wz-Al<sub>0.67</sub>Sc<sub>0.33</sub>N with a cation-site B concentration of 16.7% ((0001) layer biaxially strained by -3%, one Al<sub>24</sub>Sc<sub>16</sub>B<sub>8</sub>N<sub>48</sub> quasirandom cell, no configurational averaging) was studied in r2SCAN+rVV10, where its effective coordination of Al atoms equals 4.0, its average length of bonds to Al equals 1.879 Å, its effective coordination of Sc atoms equals 4.0, its average length of bonds to Sc equals 2.064 Å, its effective coordination of B atoms equals 3.3 and its average length of bonds to B equals 1.544 Å.
Within r2SCAN+rVV10, wurtzite Al0.75Sc0.25N with Gd on 4.17% of the cation sites (stress-free, one quasi-random Al34Sc12Gd2N48 cell) is found to have an effective coordination of Al atoms of 4.0, an average length of bonds to Al of 1.905 Å, an effective coordination of Sc atoms of 4.0, an average length of bonds to Sc of 2.081 Å, an effective coordination of Gd atoms of 4.0 and an average length of bonds to Gd of 2.228 Å.
Within r2SCAN+rVV10, wurtzite AlN with Lu on 16.7% of the cation sites ((0001) film at -3% biaxial strain, one quasi-random Al40Lu8N48 cell) is found to have an effective coordination of Al atoms of 4.0, an average length of bonds to Al of 1.879 Å, an effective coordination of Lu atoms of 4.0, an average length of bonds to Lu of 2.122 Å, an effective coordination of N atoms of 3.7 and an average length of bonds to N of 1.897 Å.
tetragonal (P42/nmc) Hf0.5Zr0.5O2 with Al on 6.25% of the cation sites, Ge on 3.12% of the cation sites and compensating vacancies on 1.56% of the O sites (stress-free, one quasi-random Zr15Hf14Al2GeO63 cell) was studied in r2SCAN+rVV10 (remark: the tetragonal cell is distorted, and is tetragonal only on average), where its effective coordination of Al atoms equals 4.1, its average length of bonds to Al equals 1.799 Å, its effective coordination of Hf atoms equals 6.5, its average length of bonds to Hf equals 2.128 Å, its effective coordination of Zr atoms equals 6.6 and its average length of bonds to Zr equals 2.144 Å.
Within r2SCAN+rVV10, layered hexagonal Al<sub>0.67</sub>Sc<sub>0.33</sub>N alloyed with La (8.33% of the cation sublattice), flat layers imposed (lattice-matched in plane to wurtzite (0001), biaxially strained by -2%, one SQS supercell (Al<sub>28</sub>Sc<sub>16</sub>La<sub>4</sub>N<sub>48</sub>)) is found to have an effective coordination of Al atoms of 3.4, an average length of bonds to Al of 1.847 Å, an effective coordination of Sc atoms of 4.0, an average length of bonds to Sc of 2.044 Å, an effective coordination of La atoms of 4.3 and an average length of bonds to La of 2.301 Å.
Within r2SCAN+rVV10, (Al, Ta) co-doped monoclinic Hf<sub>0.5</sub>Zr<sub>0.5</sub>O<sub>2</sub> (P21/c) with 6.25% Al and 6.25% Ta on the cation sites (+2% biaxial strain relative to the polar phase's (001) plane, lowest-energy orientation for this phase, one Hf<sub>14</sub>Zr<sub>14</sub>Al<sub>2</sub>Ta<sub>2</sub>O<sub>64</sub> SQS cell) is found to have an effective coordination of Al atoms of 5.3, an average length of bonds to Al of 1.943 Å, an effective coordination of Hf atoms of 6.6, an average length of bonds to Hf of 2.123 Å, an effective coordination of Zr atoms of 6.5 and an average length of bonds to Zr of 2.127 Å.
Within r2SCAN+rVV10, zinc blende Al<sub>0.83</sub>Sc<sub>0.17</sub>N doped with 8.33% Y on the cation sites (no applied stress, one SQS realization with cell contents Al<sub>36</sub>Sc<sub>8</sub>Y<sub>4</sub>N<sub>48</sub>) is found to have an effective coordination of Al atoms of 4.0, an average length of bonds to Al of 1.910 Å, an effective coordination of Sc atoms of 4.0, an average length of bonds to Sc of 2.071 Å, an effective coordination of Y atoms of 4.0 and an average length of bonds to Y of 2.198 Å.
Within r2SCAN+rVV10, zinc blende Al0.67Sc0.33N with P on 8.33% of the anion sites (no applied stress, one SQS realization with cell contents Al<sub>32</sub>Sc<sub>16</sub>P<sub>4</sub>N<sub>44</sub>) is found to have an effective coordination of Al atoms of 3.7, an average length of bonds to Al of 1.918 Å, an effective coordination of Sc atoms of 3.9, an average length of bonds to Sc of 2.096 Å, an effective coordination of N atoms of 3.8 and an average length of bonds to N of 1.954 Å.
Within r2SCAN+rVV10, rock salt Al0.67Sc0.33N with Be on 18.8% of the cation sites and compensating vacancies on 6.25% of the N sites (stress-free, one quasi-random Al23Sc16Be9N45 cell) is found to have an effective coordination of Al atoms of 5.5, an average length of bonds to Al of 2.042 Å, an effective coordination of Sc atoms of 5.5, an average length of bonds to Sc of 2.161 Å, an effective coordination of Be atoms of 3.0 and an average length of bonds to Be of 1.712 Å.
Within r2SCAN+rVV10, polar orthorhombic (Pca21) HfO<sub>2</sub> with Al on 6.25% of the cation sites and compensating vacancies on 1.56% of the O sites (-3% biaxial strain relative to the polar phase's (001) plane, lowest-energy orientation for this phase, one Hf<sub>30</sub>Al<sub>2</sub>O<sub>63</sub> SQS cell) is found to have an effective coordination of Al atoms of 5.1, an average length of bonds to Al of 1.906 Å, an effective coordination of Hf atoms of 6.6, an average length of bonds to Hf of 2.115 Å, an effective coordination of O atoms of 3.3 and an average length of bonds to O of 2.099 Å.
ZrO<sub>2</sub> (polar orthorhombic, Pca2_1) co-doped with Al on 6.25% and Ga on 6.25% of cation sites, with charge-compensating vacancies on 3.12% of the O sublattice (no applied stress, one SQS realization with cell contents Zr<sub>28</sub>Al<sub>2</sub>Ga<sub>2</sub>O<sub>62</sub>) was studied in r2SCAN+rVV10 (remark: the polar phase is strongly distorted), where its effective coordination of Al atoms equals 4.9, its average length of bonds to Al equals 1.885 Å, its effective coordination of Zr atoms equals 6.3, its average length of bonds to Zr equals 2.127 Å, its effective coordination of Ga atoms equals 5.3 and its average length of bonds to Ga equals 1.963 Å.
wz-Al<sub>0.75</sub>Sc<sub>0.25</sub>N with a cation-site Ga concentration of 16.7% ((0001) layer biaxially strained by 0%, one Al<sub>28</sub>Sc<sub>12</sub>Ga<sub>8</sub>N<sub>48</sub> quasirandom cell, no configurational averaging) was studied in r2SCAN+rVV10, where its effective coordination of Al atoms equals 4.0, its average length of bonds to Al equals 1.901 Å, its effective coordination of Ga atoms equals 4.0, its average length of bonds to Ga equals 1.957 Å, its effective coordination of Sc atoms equals 4.0 and its average length of bonds to Sc equals 2.073 Å.